First-principles data

Mg4Fe7VS8O32F8 (space group P-1)
functional: r2SCAN+U
remark: the magnetic order is undecided
maximum on-site magnetic moment: 3.49 μB
saturation magnetization: 0.02 T
magnetic energy difference ΔE = E_other − EFM (lowest-energy other order): -7 meV per magnetic atom

hafnium indium nitride Hf8In4N5 (space group P-6m2)
functional: r2SCAN meta-GGA
ΔHf: -1.2 eV per atom